First-principles data

| compound | space group | case | theory | surface energy [J/m2] |
|---|---|---|---|---|
| FeCo₃Ni₃ | P6₃/m | (0001) face, 10.0 Å film | DFT-r2SCAN | 2.3 |